DFT results

Calculations on the Ga vacancy adjacent to interstitial F in wurtzite GaN [P63mc] (charge +1, spin 3/2, about C3v symmetry, nucleus: Ga with 4 N at 1.94 to 1.98 Å, 4.94 Å from the atom with the most spin) with HSE06 (remark: a state with opposed spins is lower; the ground state is unsure; the isotropic part lacks core polarization) yield a Fermi contact term for ⁶⁹Ga of -2.88 MHz and a ⁶⁹Ga anisotropic hyperfine parameter b (A∥ = a + 2b) of 0.33 MHz.